DFT results

MgZnO<sub>2</sub> [P3m1, #156] / DFT (LDA) / energy relative to the Cmmm (form 1) structure -34.29 meV/atom